First-principles data

compound	case	theory	remark	C_Q(¹¹⁵In) [MHz]
amorphous-phase InGaZnO4	In atom (bonded to 6 O; 3.78 Å from the defect) at an O vacancy (charge 0; the missing O was bonded to 1 In, 1 Ga and 2 Zn; nearest metals Zn at 1.5 Å, Ga at 2.0 Å, Zn at 2.3 Å, In at 2.9 Å and Ga at 3.3 Å)	HSE06 on r²SCAN geometries	such values missed their lab check, which had only other elements; a learned potential made the glass	162